Simulation summary

r2SCAN ΔSCF on r2SCAN+rVV10 geometries run on amorphous SiO2 with 4.1 Si-CH3 per nm², C atom (in a molecule with no bond to the surface; bonded to 4 C) of intact adsorbed dicobalt hexacarbonyl tert-butylacetylene, coverage 0.69 per nm² (remark: its lab check passed, but had no case like this; one small patch, and a learned potential made the glass) finished: C 1s XPS binding energy referred to the vacuum level of the surface before adsorption and calibrated to a single measured peak = 290.22 eV